Computed values

Compound & Symmetry & Case & Method & Result \\
\hline
Ni$_7$PdPt$_3$ & P1 & neutral nickel antisite on the platinum site (site 1 of 3), supercell of 33 atoms & PBEsol & density of states within about 0.4 eV of the Fermi energy 1.481 states/eV per atom; electron spin polarization in an energy window around E$_F$ -54.82 %; total magnetic moment per cell 18.72 Bohr magnetons; largest single-site spin moment (m$_{max}$) 0.759 Bohr magnetons \\
BiAgBa & P-6m2 & neutral missing silver atom, supercell of 24 atoms & r²SCAN & density of states within about 0.4 eV of the Fermi energy 0.328 states/eV per atom \\